compound  space group  case  theory  result
MgSb₂S₄  Pnma, no. 62  light: 520, lifetime: 1, gap: HSE06, bands: semilocal  a photovoltaic cell's simulation (drift-diffusion, with HSE06's gap and AMSET on r²SCAN's bands)  monochromatic cell efficiency η at 520 nm 49.9 %; Voc (520 nm laser) 1.43 V; Jsc/Pin (520 nm laser) 405 mA/W; PV cell fill factor under monochromatic laser light at 520 nm 86 %
LiGa2AsSe2  I-4m2  light: 520, lifetime: 1, gap: G0W0, bands: semilocal  a photovoltaic cell's simulation (drift-diffusion, with G0W0's gap and AMSET on r²SCAN's bands)  monochromatic cell efficiency η at 520 nm 54.9 %; Voc (520 nm laser) 1.62 V; Jsc/Pin (520 nm laser) 401 mA/W; PV cell fill factor under monochromatic laser light at 520 nm 84 %
LiGaAl₂As₂Se₂  Pmc2₁, no. 26  -  a photovoltaic cell's simulation (drift-diffusion, with HSE06's gap and AMSET on r²SCAN's bands)  monochromatic cell efficiency η at 520 nm 48.0 %; PV cell fill factor under monochromatic laser light at 520 nm 84 %; Jsc/Pin (520 nm laser) 374 mA/W; Voc (520 nm laser) 1.52 V
MgGeP₂ (magnesium germanium phosphide)  I4̄2d, no. 122  light: 520, lifetime: 1, gap: HSE06, bands: semilocal  a photovoltaic cell's simulation (drift-diffusion, with HSE06's gap and AMSET on r²SCAN's bands)  monochromatic cell efficiency η at 520 nm 3.1 %; Voc (520 nm laser) 1.42 V; Jsc/Pin (520 nm laser) 30 mA/W; PV cell fill factor under monochromatic laser light at 520 nm 72 %